Computed values

| crystal | system | functional | remark | result |
|---|---|---|---|---|
| a free-standing (010) film of 6 cation layers cut from monoclinic (P21/c) Hf0.5Zr0.5O2 | Hf and Zr in alternate planes, with 2 × (O replaced by 2 F) on each face per 27 Å² cell | one-shot HSE06 on r²SCAN+rVV10 orbitals and geometries | not checked against measurements; the k-mesh can miss a band edge | IP (average of both sides) 9.88 eV; mean electron affinity of the two faces 4.25 eV; calculated E_gap (counting any surface states) 5.63 eV |
| amorphous TiO₂ with 4.1 OH/nm² | H2O adsorbed on a full inhibitor layer of butylphosphonic acid (bound by BuPO3H2 + OH* → PC4H10O3* + H2O; 3.4 per nm²), supercell area 1.46 nm², p_gas = 10 Pa | transition-state theory on HSE06-D3(BJ)//r²SCAN+rVV10 | r2SCAN+rVV10 missed its lab check on layers' densities and losses; one patch of a glass that a learned potential made | log10 of the fractional coverage of physisorbed or chemisorbed intact molecules in equilibrium with the gas at 250 °C, not counting reactions -6.4 |
| Si(111) whose top-layer Si atoms each carry one H | etch step (*Si)2SiF2 + HF(g) + HF(g) → (*Si)SiF3 + *SiH + HF(g) (HF breaking the Si-Si back bond, with a second HF as the proton's relay; once the site has reacted with 1 HF), surface area of 1.15 nm² per cell | transition-state theory on RPBE//r²SCAN+rVV10 | r2SCAN+rVV10 missed its lab check on barriers | lg(k/s⁻¹) at 25 °C, reactant already adsorbed -12.6 |
| bond scission of adsorbed Al(CH₃)Cl that gives Al(CH₃)* and Cl* on ruthenium (0001) | - | harmonic transition-state theory on optB88-vdW//rev-vdW-DF2 | the same calculation in rev-vdW-DF2 missed its lab check on barriers | log10(k1/s⁻¹), forward step, T = 200 °C 12.0; log10(k1/s⁻¹), forward step, T = 300 °C 12.1; log10(k1/s⁻¹), forward step, T = 400 °C 12.1; log10 kb (s⁻¹ per site, unit coverages) at 300 °C 9.2 |
| free-standing HfO₂ slab (parent phase: polar orthorhombic Pca21, orientation: (001), cation layers: 6) | c as polar axis, F⁻ addition and O → F exchange on the (+) and (−) surfaces respectively, 2 each per 26 Å² cell, surface polarity as cut | r²SCAN+rVV10 | not checked against measurements | bulk energy difference ΔE, parent phase minus monoclinic (P21/c) phase 44.8 meV per cation |
| stack of nitrided SiO2 on Si0.75Ge0.25(110) strained to Si | interface #1 | HISS | one small model of the interface; the same calculation in HSE06 missed its lab check | height of the Si₀.₇₅Ge₀.₂₅ valence band maximum above that of amorphous SiO₂ 4.26 eV; conduction band offset, EC(a-SiO₂) − EC(Si₀.₇₅Ge₀.₂₅) 3.13 eV |
| bare Ru(0001) versus amorphous SiO2 with 4.1 OH per nm² | initial uptake of pentakis(dimethylamido)tantalum after the inhibitor bis(dimethylamino)dimethylsilane (100 Pa; a full layer wherever it stays), precursor at 10 Pa | transition-state theory on r²SCAN+rVV10 (no better than guessing on published processes) | this method missed its lab check on sticking probabilities; first steps on ideal surfaces, not a film's selectivity; one patch of a glass that a learned potential made; the slab has a lower form; this approach missed its lab check on selectivity; uptake on Ru(0001) may be too high; uptake on SiO2 may be too high | log10[uptake rate on Ru(0001) / uptake rate on SiO₂] at 150 °C -5.5; log10[uptake rate on Ru(0001) / uptake rate on SiO₂] at 250 °C -4.5; log10[uptake rate on Ru(0001) / uptake rate on SiO₂] at 350 °C -3.8 |
| diffusion of the Si vacancy along the coincidence interface of Si-terminated NiSi2(111) with Ti-terminated TiN(111) | 7:12 coincidence cell, rotation angle 10.9°, TiN strained by -2.8% and -2.8% | RPBE | the same calculation in r2SCAN missed its lab check; an idealized interface | migration barrier Em, [1̄01] direction 1.32 eV; migration barrier Em, [12̄1] direction 1.32 eV; lowest-direction migration energy relative to bulk 0.12 eV; migration barrier in the easiest direction minus the bulk's, plus the segregation energy 0.08 eV |